Computed values

1. MnV3O5 in P21/m: r2SCAN+U theoretical least direct gap 0.48 eV
2. tetragonal F₂LiO₂V in No. 109: DFT-HSE06 theoretical least direct gap 4.69 eV
3. RbKBiAs in P212121: DFT-HSE06 theoretical least direct gap 1.01 eV
4. AgMn2O4 in P2/m: r2SCAN+U theoretical least direct gap 1.09 eV
5. tetragonal Br₄ClCsLa₂ in No. 140: HSE06+D3 theoretical least direct gap 0.82 eV, density 5.16 g/cm³, energy above competing phases 48 meV/atom
6. tetragonal Cu₂O₅RbV in No. 99: DFT-HSE06 theoretical least direct gap 3.19 eV
7. tetragonal KMgP in No. 129: DFT-HSE06 theoretical least direct gap 2.63 eV
8. tetragonal F₁₁Ge₂Tl₃ in No. 139: DFT-HSE06 theoretical least direct gap 6.18 eV
9. RbAlF4 in Pmmn: DFT-HSE06 theoretical least direct gap 9.62 eV
10. orthorhombic AlHN₂Si in No. 29: DFT-PBE theoretical least direct gap 4.89 eV
11. YCoI4F in P-42c: r2SCAN+U theoretical least direct gap 2.39 eV
12. monoclinic B₂CoF₂O₄ in No. 8: r2SCAN+rVV10 theoretical least direct gap 1.80 eV